First-principles data

Sc3Pd2Zn7 (space group R-3m, No. 166) was studied in r2SCAN, where its number of electrons in occupied 3d states per Sc atom equals 2.0, its occupied Sc 3d band centre relative to E_F equals -1.63 eV, its number of electrons in occupied 4d states per Pd atom equals 9.5, its occupied Pd 4d band centre relative to E_F equals -3.18 eV, its number of electrons in occupied 3d states per Zn atom equals 10 and its occupied Zn 3d band centre relative to E_F equals -7.48 eV.
ScFe2Al4 (space group I4/mmm, No. 139) was studied in r2SCAN, where its number of electrons in occupied 3d states per Sc atom equals 2.1, its occupied Sc 3d band centre relative to E_F equals -1.96 eV, its number of electrons in occupied 3d states per Fe atom equals 6.8, its occupied Fe 3d band centre relative to E_F equals -2.51 eV, its number of electrons in occupied 3p states per Al atom equals 2.4 and its occupied Al 3p band centre relative to E_F equals -3.70 eV.
Within r2SCAN, Sc2Ir4AlSi3 (space group P-4m2, No. 115) is found to have a number of electrons in occupied 3p states per Si atom of 2.9 and an occupied Si 3p band centre relative to E_F of -4.49 eV.
C24H38N6O4P2PdS4 (space group P-1, No. 2) was studied in r²SCAN+rVV10, where its number of electrons in occupied 2p states per N atom equals 3.8, its N 2p-band center vs. VBM (occupied states) equals -4.69 eV, its number of electrons in occupied 1s states per H atom equals 0.7, its H 1s-band center vs. VBM (occupied states) equals -5.36 eV, its number of electrons in occupied 4d states per Pd atom equals 9.0 and its Pd 4d-band center vs. VBM (occupied states) equals -2.05 eV.
ScRuSn4 (space group I4/mcm, No. 140) was studied in r2SCAN, where its number of electrons in occupied 3d states per Sc atom equals 1.9, its occupied Sc 3d band centre relative to E_F equals -2.25 eV, its number of electrons in occupied 4d states per Ru atom equals 7.5, its occupied Ru 4d band centre relative to E_F equals -2.60 eV, its number of electrons in occupied 5s states per Sn atom equals 1.5 and its occupied Sn 5s band centre relative to E_F equals -7.47 eV.
Within r2SCAN, CaTiPt2Zn (space group I-4m2, No. 119) is found to have a number of electrons in occupied 3d states per Ti atom of 2.9, an occupied Ti 3d band centre relative to E_F of -2.36 eV, a number of electrons in occupied 5d states per Pt atom of 9.2, an occupied Pt 5d band centre relative to E_F of -3.79 eV, a number of electrons in occupied 3d states per Zn atom of 10 and an occupied Zn 3d band centre relative to E_F of -7.32 eV.
C10H12Cl2N4O2Zn (space group P-1, No. 2) was studied in r²SCAN+rVV10, where its number of electrons in occupied 2p states per N atom equals 3.9, its N 2p-band center vs. VBM (occupied states) equals -5.03 eV, its number of electrons in occupied 1s states per H atom equals 0.6, its H 1s-band center vs. VBM (occupied states) equals -5.91 eV, its number of electrons in occupied 3p states per Cl atom equals 5.7 and its Cl 3p-band center vs. VBM (occupied states) equals -1.28 eV.
Within r2SCAN, CeCo12B6 (space group R-3m, No. 166) is found to have a number of electrons in occupied 2p states per B atom of 2.7 and an occupied B 2p band centre relative to E_F of -4.36 eV.
MgV4S8 (space group R-3m, No. 166) was studied in r2SCAN, where its number of electrons in occupied 3d states per V atom equals 3.7, its occupied V 3d band centre relative to E_F equals -2.47 eV, its number of electrons in occupied 3p states per S atom equals 4.7 and its occupied S 3p band centre relative to E_F equals -3.42 eV.
Within r2SCAN, Ba2InSn (space group P21/m, No. 11) is found to have a number of electrons in occupied 5p states per Ba atom of 6.0, a Ba 5p-band center vs. VBM (occupied states) of -14.02 eV, a number of electrons in occupied 5s states per In atom of 1.5, an In 5s-band center vs. VBM (occupied states) of -4.93 eV, a number of electrons in occupied 5p states per In atom of 2.7 and an In 5p-band center vs. VBM (occupied states) of -1.32 eV.
Within r2SCAN, PdRh3Te6 (space group R3, No. 146) is found to have a number of electrons in occupied 5p states per Te atom of 4.1 and an occupied Te 5p band centre relative to E_F of -3.68 eV.
Within r2SCAN, YMgIr (space group P-62m, No. 189) is found to have a number of electrons in occupied 4d states per Y atom of 2.1, an occupied Y 4d band centre relative to E_F of -2.62 eV, a number of electrons in occupied 5d states per Ir atom of 8.5 and an occupied Ir 5d band centre relative to E_F of -2.43 eV.